DFT results

BN, 2D form | LAK | IP 6.05 eV
indium telluride (InTe) in P-6m2, 2D form, 2L | LDA (remark: doubtful) | IP 5.20 eV